Calculated properties

Compound & Space group & System & Functional & Remark & Result \\
\hline
niobium tungsten selenide NbW$_3$Se$_8$ & Pmm2 & neutral selenium vacancy (site 2 of 4), 24-atom cell & LDA & doubtful & density of states within about 0.4 eV of the Fermi energy 0.194 states/eV per atom \\
anti-CdI2-type tantalum hemicarbide & - & fluorine-for-carbon substitution, 1 in 9 & LDA & - & density of states within about 0.4 eV of the Fermi energy 0.386 states/eV per atom \\
intermetallic Li$_2$AgSn & Fm-3m & neutral lithium on the tin site, 32-atom cell & LAK & - & density of states within about 0.4 eV of the Fermi energy 0.295 states/eV per atom \\
ZrTi$_2$TaVN$_5$ & Imm2 & - & AM05 & - & density of states within about 0.4 eV of the Fermi energy 0.513 states/eV per atom; maximum spin magnetic moment on a single atom 0.000 μB \\
orthorhombic SrCuO$_2$ & - & phosphorus-for-oxygen substitution (3-fold site), 25% P & PBE+D3(BJ) & - & density of states within about 0.4 eV of the Fermi energy 0.275 states/eV per atom \\
ordered NbAs$_{0.5}$P$_{0.5}$ & Imm2 & - & rev-vdW-DF2 & - & density of states within about 0.4 eV of the Fermi energy 0.311 states/eV per atom \\
ordered Ge$_{0.625}$Sn$_{0.375}$ & Pm & gallium-for-tin substitution (site 3 of 3), 8.33% Ga & r2SCAN & - & density of states within about 0.4 eV of the Fermi energy 0.102 states/eV per atom \\
rock-salt zirconium carbide & Fm-3m & nitrogen-for-carbon substitution, 1 in 16 & LDA & - & density of states within about 0.4 eV of the Fermi energy 0.167 states/eV per atom \\